{"formula": "AuAg2", "sg": "Immm", "case": "substitutional Cd impurity at the Au site, 1 in 9", "xc": "HSE06", "density of states within about 0.4 eV of the Fermi level [states/eV per atom]": 0.269}
{"formula": "ScZnIn", "sg": "P31m", "xc": "r2SCAN+SOC", "density of states within about 0.4 eV of the Fermi level [states/eV per atom]": 0.587}